Computed values

Within PBE, chromium niobate (I-4m2) is found to have a formation enthalpy of -2.36 eV atom⁻¹.

Ti2VCN2 (C2) (chemically ordered, C2) was studied in r²SCAN (remark: doubtful: it includes the strain energy of another functional's geometry), where its formation enthalpy equals -1.46 eV atom⁻¹.